Simulation summary

With r²SCAN, we obtain for In2O3 (Ia-3) with P on 3.12% of the In sites (9.5×10²⁰ cm⁻³) (periodic array of neutral dopants, site beside 6 O, at the undoped r2SCAN lattice, site symmetry 2) (remark: not checked against measurements) a relative change in lattice parameter per unit dopant concentration of 1.86 Å³ and a computed shift in band-gap energy when only the dopants' lattice strain is included of -0.030 eV.